Computed values

A (010)-oriented surface of NbSbO₅ (space group Cc, #9) was studied in DFT-r2SCAN, where its ionization energy equals 7.4 eV. Within DFT-r2SCAN, BaSrGe₃ (space group Cmcm, #63) is found to have a volume of 29 Å3/atom.